At the r2SCAN meta-GGA level, the SrLiN (100) surface [P4_2/mmc] (terminated by half a layer of Li2N, with Sr2N beneath, from the bulk band edges) shows a CBM depth below vacuum of 2.11 eV.

According to HSE06 hybrid DFT, the LiAsO3 (110) surface [C2/c] (O-terminated, with Li beneath, from the bulk band edges) has a CBM depth below vacuum of 4.12 eV.

According to HSE06 hybrid DFT, the CuBaSi4O10 (001) surface [P4/ncc] (terminated by half a layer of Ba, with CuO4 beneath, from the bulk band edges) has a CBM depth below vacuum of 0.38 eV.

According to HSE06 hybrid DFT, the Bi2Ba6Te3O18 (001) surface [Immm] (terminated by 2 O, with BiTeO2 beneath, from the bulk band edges) has a CBM depth below vacuum of 3.31 eV.